When tetragonal La1 Pd2 Sb2 in P4/nmm is calculated with r²SCAN, the density of states within about 0.2 eV of the Fermi level is 0.334 states/eV per atom.

When a 2D sheet of mackinawite (FeS) in P4/nmm (1 monolayer) is calculated with rVV10, the density of states within about 0.2 eV of the Fermi level is 0.523 states/eV per atom.